Simulation summary

Calculations on orthorhombic Ti2Si (Cmcm, orthorhombic) (same cell size and shape as Ti2Ga) with MGGAC yield a density of electronic states g(E) within roughly 0.2 eV on either side of the Fermi level of 0.804 states/eV per atom.